Computed values

| formula | space group | system | method | remark | result |
|---|---|---|---|---|---|
| columbium | Im3̄m | antimony on a lattice site (Sb_Nb) | RPBE on r2SCAN geometries | not checked against measurements | heat of solution of Sb from bulk antimony -0.84 eV |
| galena (lead monosulfide) | - | bismuth replacing lead (Bi_Pb), using elemental reference phases for the atomic chemical potentials | r2SCAN+rVV10 with HSE06 band edges | not checked against measurements | energy of defect formation with the Fermi level at the gap centre 0.60 eV; most stable charge state with the Fermi level at midgap 1 e |
| interstitial O near the a-ZrO₂/a-Al₂O₃ interface | - | 4.4 Å into the amorphous ZrO2 from interface 2, bonded to 2 O + 1 Zr at charge +2, bonded to 3 Zr at charge -2, Fermi level at the VBM of amorphous ZrO2, against O2 molecules | HISS | one site in one model; includes a wider rearrangement of the stack; the defect moves or rebonds away from this site; its depth differs with its charge; not checked against measurements | formation energy of the defect with charge q = -2 5.36 eV |
| palladium interstitial in amorphous Ru₄₆W₂₈N₂₆ | - | optimized from starting points in the largest free-volume pockets, avg. over sites | RPBE on r2SCAN geometries | not checked against measurements; a learned potential made the glass; the glass settled further at some sites | insertion energy relative to bulk Pd 0.56 eV |
| α-cristobalite SiO2(101) with 4.9 single silanols per nm² | - | reaction Ge-O-H* + GaMe3 → Ge-O-GaMe2* + CH4 (next cycle's ligand exchange; following O-H* + GeCl4 → O-GeCl3* + HCl and then O-GeCl3* + H2O → O-GeCl2(OH)* + HCl and then O-GeCl2(OH)* + H2O → O-GeCl(OH)2* + HCl and then O-GeCl(OH)2* + H2O → O-Ge(OH)3* + HCl; the grafted Ge is bonded to one O of the surface), 1.63 nm² cell | transition-state theory on r2SCAN+rVV10 | this method missed its lab check on barriers | base-10 log of the elementary-step rate constant, in s⁻¹, from the adsorbed initial state at 300 °C 7.0; base-10 log of the elementary-step rate constant, in s⁻¹, from the adsorbed initial state at 400 °C 7.9 |
| a free-standing (001) film of 4 cation layers cut from polar orthorhombic (Pca21) Hf0.5Zr0.5O2 | - | polar axis c, Hf and Zr in alternate planes, 1×2 cell, with 1 × (O²⁻ added on the positive face and O²⁻ taken off on the negative face) per 53 Å² cell | r2SCAN+rVV10 | not checked against measurements; it may have no barrier to the lower form; rough, as the bare film leaves this phase; only metastable | total-energy difference from the pristine slab per charge pair introduced at the surfaces (negative = stabilizing) 2.571 eV |
| amorphous In-Ga-Zn oxide (In:Ga:Zn = 1:1:4) | - | In atom (bonded to 5 O at 2.03 to 2.48 Å), defect-free, quenched sample 6 | LAK on r2SCAN geometries | such values missed their lab check, which had only other elements; a learned potential made the glass | C_Q(¹¹⁵In) -269 MHz |
| Sb/Li co-substituted rutile TiO₂ (3 Sb and 1 Li per 16 f.u., each replacing one Ti) | - | minimum-energy configuration among those examined, no residual stress, sp. gr. C2, rutile parent-cell axes (a ≤ b) | LDA | the same calculation in r2SCAN+rVV10 missed its lab check; the rutile cell can't hold a distortion that may lower it; undoped rutile TiO2 comes out much too soft | wavenumber of the soft transverse optical phonon polarised along a 65 cm^-1; soft-mode frequency (E ∥ b) 65 cm^-1; soft-mode frequency ω_s in the c direction 102 cm^-1; fractional soft-mode contribution to ε_ion along a 0.41; relative contribution of the soft mode to the lattice dielectric constant along b 0.44; fraction of the c-axis ionic permittivity due to the soft mode 0.13 |
| V_O near the Al₂O₃/Si(001) interface | - | interface no. 2, lower (001) face of Si/amorphous Al₂O₃, 6.7 Å from the interface into the Al₂O₃, site coordinated by 3 Al | HISS | one site in one model; the same calculation in HSE06 missed its lab check | Fermi energy relative to the Si VBM at which charge states +1 and 0 are equally stable 1.19 eV |
| boron nitride | P6₃/mmc | layered hexagonal structure, uniaxial tension along [21̄1̄0], other stresses relaxed | r2SCAN+rVV10 | past the first instability in r2SCAN+rVV10 | true stress at 25% tensile strain 111.5 GPa; true stress at 27.5% tensile strain 113.8 GPa; true stress at 30% tensile strain 115.1 GPa; true stress at 32.5% tensile strain 116.2 GPa; true stress at 35% tensile strain 116.6 GPa; true stress at 37.5% tensile strain 116.8 GPa |
| C dangling bond back-bonded to three Si atoms near the Al₂O₃/4H-SiC(0001) interface | - | 0.9 Å into the 4H-SiC from interface 2, the C face, (000-1), of 4H-SiC against Al2O3, total charge 0, reaction: C• + H2 → C-H + H | r2SCAN+rVV10 | one path at one site in one model; the same calculation in HSE06 missed its lab check | ΔE of reaction, isolated reactants to isolated products 0.40 eV |
| hydroxylated alpha-Al₂O₃ (0001) carrying 15.3 × 10¹⁴ bridging OH/cm² | - | band of the umbrella of CH3 bonded to C (one mode per cell) at the reacting site after the step O-H* + Si(nPr)Cl3 → O-Si(nPr)Cl2* + HCl, slab model with a cell area of 1.4 nm² | PBEsol | not checked against measurements; the product may have lower forms | out-of-plane IR intensity per cell 0.3 km/mol |